First-principles data

hexagonal diamond silicon [P63/mmc, hexagonal], -3.6% biaxial strain in the (11-20) plane, other dimensions held by PET-OMat-S (machine-learned potential) => energy relative to the unstrained structure 39.20 meV atom⁻¹, average of the two in-plane principal stresses (tension taken as positive) -8.976 GPa
orthorhombic Hf4TiAl3 [Fmmm, orthorhombic], +4.5% biaxial strain in the (001) plane, other dimensions held by CHGNet 0.3.0 (machine-learned potential) => energy relative to the unstrained structure 48.68 meV atom⁻¹, average of the two in-plane principal stresses (tension taken as positive) 8.174 GPa
α-B2O3 [P3121], +1.5% uniaxial strain along [0001] by r2SCAN meta-GGA => energy relative to the unstrained structure 0.085 meV atom⁻¹, tension-positive uniaxial stress 0.819 GPa
Mn3WO6 [R-3], -1.5% uniaxial strain along [11-20], other dimensions held by PET-OMat-S (machine-learned potential) (remark: not the ground state) => energy relative to the unstrained structure 1.735 meV atom⁻¹, tension-positive uniaxial stress -3.020 GPa